Calculated properties

compound & symmetry & system & functional & displacement of Sn from the lattice site [Å] \\
\hline
rutile germanium(IV) oxide & P4$_{2}$/mnm & Sn$_\text{Ge}$, neutral charge state & r²SCAN & 0.00 \\
wurtzite ZnO & P63mc & Sn on Zn's site, charge +2 & r²SCAN & 0.04 \\